BEEF-vdW run on Ti3MoC4 [C2/m], (010) surface, film thickness 7.6 Å finished: work function Φ = 4.16 eV